First-principles data

According to r²SCAN, the point defect N(S) in cubic CoSbS (P213, No. 198) (substituted fraction x = 1/8) has a cell parameter a of 5.776 angstrom, a ⟨dNN⟩ (dopant site, 4-fold coordination) of 2.211 angstrom and a volume change per atom of -2.597 %. According to vdW-DF-cx, C15 HfZn2 has an electronic density of states near the Fermi level (within about 0.4 eV) of 0.937 states/eV per atom. According to revPBE, NaLiSeS (P3m1) has an effective mass of electrons of 0.36 mₑ. At the GGA-PBE level, monoclinic FeVSi2 (P21, No. 4) shows an electronic density of states near the Fermi level (within about 0.2 eV) of 0.821 states/eV per atom.